compound, case, functional, remark, ΔE for O transfer (film → electrode) [eV]
ferroelectric o-phase (Pca21) HfO2 (001) layer between two grounded Pt (110) contacts, "8 cation planes thick, fcc Pt strained to fit the film, abrupt single-domain model, polarization counted from cubic fluorite, polarized from bottom to top, with one O moved from the film's outermost layer into the electrode at the top interface, one per 79 Å², neutral cell", LDA on r2SCAN+rVV10 geometries, the same calculation in r2SCAN+rVV10 missed its lab check; the electrode is strained by up to 6.2%; an electrode reconstructed; the defect may be spread over several sites, 3.74
polar orthorhombic HfO2(001) thin film (space group Pca2_1) with silicon-terminated MoSi2(001) top and bottom electrodes shorted together, "8 cation planes thick, tetragonal MoSi2 strained to fit the film, abrupt single-domain model, polarization counted from cubic fluorite, polarized from bottom to top, with one O moved from the film's outermost layer into the electrode at the top interface, one per 52 Å², neutral cell", PBEsol with a finer k-mesh on r2SCAN+rVV10 geometries, the same calculation in r2SCAN+rVV10 missed its lab check, 4.17
a shorted capacitor of polar (Pca21) Hf0.5Zr0.5O2 (001) between Pd(110) electrodes, "8 cation planes thick, ordered alloy, fcc Pd strained to fit the film, abrupt single-domain model, polarization counted from cubic fluorite, polarized from bottom to top, with one O moved from the film's outermost layer into the electrode at the bottom interface, one per 79 Å², neutral cell", r2SCAN+rVV10, this method missed its lab check; an electrode reconstructed; the defect may be spread over several sites; includes a slide or shear of the stack, 2.47
a shorted capacitor of polar (Pca21) HfO2 (001) between RhAl(110) electrodes, "8 cation planes thick, CsCl-type RhAl strained to fit the film, abrupt single-domain model, polarization counted from cubic fluorite, polarized from bottom to top, with one O moved from the film's outermost layer into the electrode at the bottom interface, one per 79 Å², neutral cell", PBEsol with a finer k-mesh on r2SCAN+rVV10 geometries, the same calculation in r2SCAN+rVV10 missed its lab check; an electrode reconstructed, 2.09